Calculated properties

CrSbS2 (Pc) | r²SCAN+rVV10 | S 3p PDOS per atom integrated over occupied states 4.6 | occupied S 3p band center relative to the Fermi level -3.75 eV
Sr3Hf2VO9 (C2/m) | r²SCAN+U | Hf 5d PDOS per atom integrated over occupied states 1.8 | centroid of the occupied Hf 5d PDOS (E_VBM = 0) -4.35 eV | V 3d PDOS per atom integrated over occupied states 2.9 | centroid of the occupied V 3d PDOS (E_VBM = 0) -3.59 eV | O 2p PDOS per atom integrated over occupied states 5.1 | centroid of the occupied O 2p PDOS (E_VBM = 0) -3.29 eV
Li2C6H4O8S2·2H2O (#2) | r²SCAN+rVV10 | S 3p PDOS per atom integrated over occupied states 1.3 | centroid of the occupied S 3p PDOS (E_VBM = 0) -7.20 eV
C9H6N2OS2 (P-1) | r²SCAN+rVV10 | N 2p PDOS per atom integrated over occupied states 3.6 | centroid of the occupied N 2p PDOS (E_VBM = 0) -5.32 eV | S 3p PDOS per atom integrated over occupied states 4.0 | centroid of the occupied S 3p PDOS (E_VBM = 0) -2.61 eV
VPd14Al (#123) | r2SCAN | V 3d PDOS per atom integrated over occupied states 3.6 | occupied V 3d band center relative to the Fermi level -2.10 eV | Pd 4d PDOS per atom integrated over occupied states 9.3 | occupied Pd 4d band center relative to the Fermi level -2.73 eV | Al 3p PDOS per atom integrated over occupied states 2.0 | occupied Al 3p band center relative to the Fermi level -4.00 eV
Y3Fe4B4C3 (I4/mmm) | r2SCAN | Y 4d PDOS per atom integrated over occupied states 1.9 | occupied Y 4d band center relative to the Fermi level -3.36 eV | Fe 3d PDOS per atom integrated over occupied states 6.7 | occupied Fe 3d band center relative to the Fermi level -2.37 eV | B 2p PDOS per atom integrated over occupied states 2.6 | occupied B 2p band center relative to the Fermi level -4.13 eV
NiPO4 (Pna21) | r²SCAN+U | Ni 3d PDOS per atom integrated over occupied states 7.8 | centroid of the occupied Ni 3d PDOS (E_VBM = 0) -4.45 eV | P 3p PDOS per atom integrated over occupied states 1.0 | centroid of the occupied P 3p PDOS (E_VBM = 0) -4.98 eV | O 2p PDOS per atom integrated over occupied states 5.0 | centroid of the occupied O 2p PDOS (E_VBM = 0) -2.83 eV
LaIn3 (P63/mmc) | r2SCAN | In 5p PDOS per atom integrated over occupied states 1.8 | occupied In 5p band center relative to the Fermi level -2.59 eV